Calculated properties

a-InGaZnO4 (low density, 5.24 g/cc), In atom (with a share of the trapped electrons; neighbours O at 2.09, 2.10, 2.30 and 2.31 Å; nearest metal In at 2.74 Å; 2.71 Å from the defect) at interstitial H (charge -1; as a hydroxyl; nearest metals Zn at 2.5 Å, In at 2.7 Å, In at 2.7 Å, Zn at 3.1 Å and In at 3.3 Å) by HSE06 ΔSCF on r2SCAN geometries (remark: not checked against measurements; a learned potential made the glass; it may ionize in a larger cell; metals trap two of the electrons, and in HSE06 such forms are almost never as stable as charge +1; includes a lasting rearrangement of the glass; without the cell's charged background, about 0.2 eV higher per unit of positive charge) -> core-level In 3d binding-energy shift (relative to its element's mean in the defect-free film) -1.01 eV